{"formula": "gaseous BO2", "case": "name: boron dioxide", "xc": "binary-encounter-Bethe (BEB) theory on G0W0 levels//ωB97X-D3(BJ)", "remark": "not checked against measurements", "total cross section for ionization by electron impact at 200 eV [Å²]": 3.82, "total cross section for ionization by electron impact at 500 eV [Å²]": 2.41, "total cross section for ionization by electron impact at 1000 eV [Å²]": 1.51}
{"formula": "gaseous HfF4(CO)", "case": "name: carbonyltetrafluorohafnium", "xc": "binary-encounter-Bethe (BEB) theory on G0W0 levels//ωB97X-D3(BJ)", "remark": "not checked against measurements", "total cross section for ionization by electron impact at 200 eV [Å²]": 9.95, "total cross section for ionization by electron impact at 500 eV [Å²]": 6.55, "total cross section for ionization by electron impact at 1000 eV [Å²]": 4.16}
{"formula": "gaseous InF3(CO)", "case": "name: carbonyltrifluoroindium", "xc": "binary-encounter-Bethe (BEB) theory on G0W0 levels//ωB97X-D3(BJ)", "remark": "not checked against measurements", "total cross section for ionization by electron impact at 200 eV [Å²]": 9.35, "total cross section for ionization by electron impact at 500 eV [Å²]": 6.24, "total cross section for ionization by electron impact at 1000 eV [Å²]": 3.99}
{"formula": "gaseous BF3(NCMe)", "case": "name: (acetonitrile)trifluoroboron", "xc": "binary-encounter-Bethe (BEB) theory on G0W0 levels//ωB97X-D3(BJ)", "remark": "not checked against measurements", "total cross section for ionization by electron impact at 200 eV [Å²]": 9.57, "total cross section for ionization by electron impact at 500 eV [Å²]": 6.12, "total cross section for ionization by electron impact at 1000 eV [Å²]": 3.85}
{"formula": "gaseous CF2", "case": "name: difluorocarbene", "xc": "binary-encounter-Bethe (BEB) theory on G0W0 levels//ωB97X-D3(BJ)", "remark": "not checked against measurements", "total cross section for ionization by electron impact at 200 eV [Å²]": 3.59, "total cross section for ionization by electron impact at 500 eV [Å²]": 2.38, "total cross section for ionization by electron impact at 1000 eV [Å²]": 1.52}
{"formula": "gaseous SiCl4", "case": "name: silicon tetrachloride", "xc": "binary-encounter-Bethe (BEB) theory on G0W0 levels//ωB97X-D3(BJ)", "remark": "not checked against measurements", "total cross section for ionization by electron impact at 200 eV [Å²]": 11.4, "total cross section for ionization by electron impact at 500 eV [Å²]": 6.52, "total cross section for ionization by electron impact at 1000 eV [Å²]": 3.90}